First-principles data

DFT (r2SCAN) run on beta-Ga2O3, Si–O defect pair (Si_Ga–O_i), charge -1, at a 4-fold site of Ga, C1 symmetry, atom: the defect's Si, with 5 O as neighbours (remark: the structure may be metastable in r2SCAN) finished: maximum eigenvalue of the atom's 3×3 on-site Hessian block (all other atoms frozen) = 37.2 eV/Å², self-force constant along the middle principal axis with the rest of the lattice frozen = 34.0 eV/Å², smallest eigenvalue of the on-site force-constant matrix with all other atoms held fixed = 28.7 eV/Å²
DFT (r2SCAN) run on zinc-blende GaAs in F-43m, vacancy of As next to interstitial H, charge 0, Cs symmetry, atom: the defect's H, with 1 Ga as neighbours (remark: the cell may be too small) finished: maximum eigenvalue of the atom's 3×3 on-site Hessian block (all other atoms frozen) = 11.8 eV/Å², self-force constant along the middle principal axis with the rest of the lattice frozen = 1.02 eV/Å², smallest eigenvalue of the on-site force-constant matrix with all other atoms held fixed = 0.88 eV/Å², ΔZPE (H − D, harmonic approximation) = 50 meV
DFT (r2SCAN) run on 4H-SiC in P63mc, interstitial C next to interstitial O, 4H polytype, charge -1, Cs symmetry, atom: the defect's O, with 1 C and 3 Si as neighbours finished: maximum eigenvalue of the atom's 3×3 on-site Hessian block (all other atoms frozen) = 34.0 eV/Å², self-force constant along the middle principal axis with the rest of the lattice frozen = 19.8 eV/Å², smallest eigenvalue of the on-site force-constant matrix with all other atoms held fixed = 18.5 eV/Å²
DFT (r2SCAN) run on polar orthorhombic HfO2 in Pca21, Sr–H defect pair (Sr_Hf–H_i), charge -1, C1 symmetry, atom: the defect's H, with 1 O, 1 Sr and 1 Hf as neighbours (remark: the structure may be metastable in r2SCAN) finished: maximum eigenvalue of the atom's 3×3 on-site Hessian block (all other atoms frozen) = 44.9 eV/Å², self-force constant along the middle principal axis with the rest of the lattice frozen = 3.28 eV/Å², smallest eigenvalue of the on-site force-constant matrix with all other atoms held fixed = 2.34 eV/Å², ΔZPE (H − D, harmonic approximation) = 92 meV
DFT (r2SCAN) run on wurtzite AlN in P63mc, B–vacancy defect pair (B_Al–V_Al), charge -1, C1 symmetry, atom: the defect's B, with 4 N as neighbours finished: maximum eigenvalue of the atom's 3×3 on-site Hessian block (all other atoms frozen) = 20.1 eV/Å², self-force constant along the middle principal axis with the rest of the lattice frozen = 15.8 eV/Å², smallest eigenvalue of the on-site force-constant matrix with all other atoms held fixed = 12.5 eV/Å²
DFT (r2SCAN) run on anatase TiO2, Al–N defect pair (Al_Ti–N_O), charge +1, C1 but nearly Cs symmetry, atom: the defect's Al, with 4 O and 1 N as neighbours finished: maximum eigenvalue of the atom's 3×3 on-site Hessian block (all other atoms frozen) = 32.4 eV/Å², self-force constant along the middle principal axis with the rest of the lattice frozen = 22.4 eV/Å², smallest eigenvalue of the on-site force-constant matrix with all other atoms held fixed = 15.4 eV/Å²